{"compound": "clean GaAs(001)-c(4×4)β", "system": "reaction AsH2C(CH3)3(g) → AsHC(CH3)3* + H* (dissociative adsorption) at the two atoms of one dimer (bare As and bare As), the dimer is the middle one of its block, 1.28 nm² cell", "method": "r²SCAN+rVV10", "remark": "other bonds change too", "As–As distance for the bond formed in the reaction, in the product [Å]": 2.47, "H-As bond length of the newly formed bond in the product [Å]": 1.56}
{"compound": "cleavage of CHOH* into COH* and H* on the Al/Cu-terminated (101) surface of θ-phase CuAl2", "method": "rev-vdW-DF2", "C-H separation at the saddle point for the dissociating bond [Å]": 1.82, "rigid-slab imaginary frequency at the first-order saddle point, given as a positive number [1/cm]": 517, "net Bader charge of the adsorbate at the transition state [e]": -1.38, "E_ZPE(TS) − E_ZPE(IS) [eV]": -0.15}
{"compound": "clean In0.5Ga0.5As(110)", "system": "surface As atom (bonded to 2 Ga and In, and to Ga of the adsorbate; 0.4 Å below the adsorbate-free surface's top heavy atom) beside reacted GaMe3 (split into C2H6Ga (on As) and CH3 (on Ga)), coverage 0.69 per nm²", "method": "r²SCAN ΔSCF on r²SCAN+rVV10 geometries", "remark": "its lab check passed, but had no case like this; the alloy is an ordered stand-in; its calibration, in a metal, may not carry over; other products may be lower", "As 3d5/2 binding energy (referenced to the vacuum level of the adsorbate-free surface, calibrated to one measured line) [eV]": 45.68}
{"compound": "indium gallium oxide (amorphous, 1 In per 5 Ga)", "system": "O atom (bonded to 3 Ga; 3.60 Å from the defect) at an O vacancy holding one H (charge +1; as H on metal; the missing O was bonded to 1 In and 2 Ga; nearest metals Ga at 1.7 Å, Ga at 1.8 Å, In at 2.6 Å, Ga at 3.3 Å and In at 3.7 Å)", "method": "HSE06 on r²SCAN geometries", "remark": "such values missed their lab check; a learned potential made the glass", "¹⁷O NMR quadrupolar coupling parameter C_Q [MHz]": 5.68}